First-principles data

Zn$_{4}$CdS$_{4}$Te (R3m, No. 160) / Stillinger-Weber (force field) (remark: without LO-TO splitting) / highest optical phonon frequency at Γ: 447 1/cm